Calculated properties

Q: What does DFT-r2SCAN give for the (11-20) facet of NaRbTeBr₆ [P312] (11.0 Å thick film)?
A: The CBM depth below vacuum is 5.19 eV.

Q: What does DFT (LDA) give for Cd substituting for Ca in Ca2RhAgN [P4/mmm] (1 in 12) (remark: doubtful: it includes the strain energy of another functional's geometry)?
A: The substitutional energy is 2.20 eV.

Q: What does DFT-PBEsol give for In₂Ti₃Ta₃ [I4mm]?
A: The density of states N(E) averaged over approximately EF ± 0.4 eV is 1.026 states/eV per atom, the modulus of rigidity (Hill average) is 51.37 GPa, the Hill Young's modulus EH is 137.0 GPa, the highest Γ-point phonon frequency of the simulation cell is 249.9 cm^-1, the mixing energy relative to Ti₃In and Ta₃In in the P4/mmm structure is 77.72 meV per atom and the ν (Hill average) is 0.333.

Q: What does DFT-r2SCAN give for a neutral palladium vacancy defect (VPd) (site 3 of 3) in Pd₃PtFe₄ [Pmma] (32 atoms per supercell)?
A: The density of states N(E) averaged over approximately EF ± 0.4 eV is 0.670 states/eV per atom, the DOS spin polarization near EF is -62.23 %, the cell spin magnetic moment is 54.8 μ_B and the largest single-site spin moment (m_max) is 3.208 μ_B.

Task: estimate the DFT-PBEsol result for Y3AlN [Cmcm].
Answer: density of states N(E) averaged over approximately EF ± 0.4 eV 0.729 states/eV per atom, modulus of rigidity (Hill average) 50.56 GPa, Hill Young's modulus EH 125.5 GPa, ν (Hill average) 0.241, polycrystalline P-wave velocity 5.551 km s⁻¹ and aggregate shear-wave velocity VS 3.243 km s⁻¹

Task: estimate the DFT-PBEsol result for a tantalum-for-scandium substitution (TaSc) (4-fold site) in Sc₅Si₂Sb [Fmmm] (1/20 substitution).
Answer: substitutional energy 0.45 eV

Q: What does DFT-HSE06 give for the (110) facet of Zn₂RuSc₂ [I4/mmm] (4.5 Å thick film)?
A: The calculated band gap is 0.00 eV.

Task: estimate the B1WC result for a sulfur-for-bromine substitution (SBr) in Ba₂H₃Br [P-3m1] (1/9 substitution) (remark: doubtful: the k-mesh, or the interpolation on it, may be too coarse).
Answer: calculated widest band gap in the vicinity of the Fermi level 2.429 eV, cell spin magnetic moment 1 μ_B and largest single-site spin moment (m_max) 0.037 μ_B

Task: estimate the HISS+SOC result for the (001) facet of MgBaO₂ [Pnma] (12.0 Å thick film).
Answer: calculated band gap 4.89 eV

Q: What does DFT-HSE06 give for the (100) facet of Sr₂BaO₃ [Immm] (3.7 Å thick film)?
A: The calculated band gap is 2.85 eV.

Task: estimate the PET-MAD-S 1.6 (machine-learned potential) result for SrBaF₂ [R-3m].
Answer: min. optical phonon freq. at Γ (imag. as negative) 75.80 cm^-1

Task: estimate the DFT-PBEsol result for a neutral scandium vacancy defect (VSc) (16-fold site) in Al₇Cu₂Sc₃ [C2/m] (36 atoms per supercell).
Answer: density of states N(E) averaged over approximately EF ± 0.4 eV 0.422 states/eV per atom